First-principles data

r2SCAN predicts that strontium chromium nitride (SrCrN2) (I-42d, #122) has a magnetization M of 0.50 μB/atom. r2SCAN predicts that intermetallic Ni4Pd5Cu (P4/m, #83) has a magnetization M of 0.49 μB/atom. r2SCAN+rVV10 gives intermetallic Ni3CuCd4Zn4 (Pm, #6) a magnetization M of 0.00 μB/atom. r2SCAN gives intermetallic Fe4Os (Fmmm, #69) a magnetization M of 0.00 μB/atom. r2SCAN predicts that LaSc(BH4)6 (Fm-3) has a magnetization M of 0.00 μB/atom. r2SCAN+rVV10 predicts that nickel platinum sulfide (NiPtS2) (Pm, #6) has a magnetization M of 0.01 μB/atom. r2SCAN+U predicts that lithium chromium oxide (LiCr2O4) (Fd-3m, #227) has a magnetization M of 0.71 μB/atom. r2SCAN+U predicts that MnFeIn2O6 (R3m) (remark: the magnetic order is undecided) has a magnetization M of 0.03 μB/atom. r2SCAN gives lithium lanthanum arsenide (Li6LaAs3) (R3m, #160) a magnetization M of 0.00 μB/atom. r2SCAN gives SrPbAc2Ni2Ru2O12 (P-1, #2) (remark: the magnetic order is undecided) a magnetization M of 0.00 μB/atom. r2SCAN gives CaCu3Ge2V2O12 (Pn-3) a magnetization M of 0.00 μB/atom. r2SCAN gives platinum gold oxide (PtAu2O5) (P-1, #2) (remark: the magnetic order is undecided) a magnetization M of 0.01 μB/atom. r2SCAN gives Au2MnIn (Fm-3m) (remark: the magnetic order is undecided) a magnetization M of 1.07 μB/atom. r2SCAN+rVV10 gives Ru2P2Se (P21, #4) (remark: the magnetic order is undecided) a magnetization M of 0.00 μB/atom. r2SCAN+U gives MnTe2O5 (P42/nbc, #133) a magnetization M of 0.00 μB/atom. r2SCAN gives gadolinium ruthenium oxide (GdRuO4) (Pc, #7) a magnetization M of 0.00 μB/atom.